FeO (space group C2/c), transition: Néel; r2SCAN+U fit to orders, Monte Carlo (remark: from a model that lacks a coupling along its rows); Néel temperature from energy mapping 258 K [experimental value: FeO (fcc Fe sublattice, Fm-3m): Néel temperature 198 K]
Fe3Sc2Si (space group P63/mmc), transition: Néel; r2SCAN fit to orders, Monte Carlo; Néel temperature from energy mapping 1078 K